DFT results

| compound | space group | functional | remark | enthalpy of mixing ΔH_mix from the F-43m end members AlN and AlP [meV/atom] |
|---|---|---|---|---|
| tetragonal Al2PN | P-4m2, no. 115 | LAK | - | 329.3 |
| cubic Al4P3N | P-43m, no. 215 | PBE | doubtful: it includes the strain energy of another functional's geometry | 175.5 |